Calculated properties

wurtzite ZnTe [P63mc] by r2SCAN shifted to the HSE06 gap with spin–orbit coupling → refractive index at 589 nm (across c) 2.99, refractive index at 589 nm (along c) 3.02; vs measured: ZnTe (cubic, F-43m): refractive index 2.99 (at 633 nm); ZnTe (zincblende, F-43m): refractive index 2.8 (at 1030 nm)
MnAlO5P [P21/c] by r2SCAN+U shifted to the HSE06 gap → refractive index at 589 nm (at 24° from a) 1.59, refractive index at 589 nm (along b) 1.60, refractive index at 589 nm (at 31° from c) 1.61
ZnSrBaN2 [I4mm] by r2SCAN shifted to the HSE06 gap → refractive index at 589 nm (across c) 2.42, refractive index at 589 nm (along c) 3.15
Ba3Ti2O7 [I4/mmm] by r2SCAN shifted to the HSE06 gap → refractive index at 589 nm (across c) 2.24, refractive index at 589 nm (along c) 2.29
NpAg2CaCl8 [P2/m] by r2SCAN+rVV10 shifted to the HSE06 gap → refractive index at 589 nm (at 41° from a) 1.97, refractive index at 589 nm (along b) 2.04, refractive index at 589 nm (at 44° from c) 2.34
V2NiBiO8 [P-3m1] by r2SCAN+U shifted to the HSE06 gap → refractive index at 589 nm (across c) 2.59, refractive index at 589 nm (along c) 2.71
Au3CsS2 [P-3m1] by r2SCAN+rVV10 shifted to the HSE06 gap → refractive index at 589 nm (across c) 2.74, refractive index at 589 nm (along c) 2.41
C26H26O8 [P-1] by r2SCAN+rVV10 shifted to the HSE06 gap → refractive index at 589 nm (at 39° from c) 1.64, refractive index at 589 nm (at 54° from c) 1.82, refractive index at 589 nm (at 28° from b) 1.92